The (110) surface of Zn4SeS3 (space group P-43m) (ending in Zn2SeS over Zn2S2, from the bulk band edges) was studied in DFT (r2SCAN), where its ionisation energy equals 6.25 eV.
Within r²SCAN+rVV10 with HSE06 band edges, the point defect V_N in ThNBr (thorium nitride bromide) (space group No. 129) (remark: further charges may be stable) is found to have an emission FWHM at 300 K for hole capture in charge state +1 of 0.44 eV.
The point defect Hg_i in Hg2GeO4 (space group No. 70) was studied in r²SCAN+rVV10 with HSE06 band edges (remark: further charges may be stable), where its zero-phonon line for hole capture in charge state 0 equals 1.91 eV, its relaxation energy E_rel (hole capture, initial charge 0) equals 0.49 eV, its average vibrational quantum for hole capture by a center of charge 0 equals 45 meV, its lower bound to the Huang-Rhys S factor for hole capture at a centre in charge state 0 equals 10.8, its classical activation barrier to radiationless hole capture at a centre of charge 0 equals 1.04 eV and its peak photon energy emitted if hole capture by the 0 charge state is radiative equals 1.42 eV.
Within r²SCAN+rVV10, a randomly substituted solid solution of Ge(Se1−xOx)2 (x = 0.031) (space group No. 122) is found to have a mixing enthalpy of 11.5 meV/atom, a regular-solution coefficient of the mixing energy of 0.572 eV per shared site, a theoretical density of 4.69 g/cm3 and an excess volume over the linear Vegard interpolation between end members of 0.7 %.